Pd4SiGe3 (space group Pm, monoclinic) by PET-OMat-S (machine-learned potential) (remark: without LO-TO splitting) -> highest-frequency Γ mode without LO–TO splitting 322 cm^-1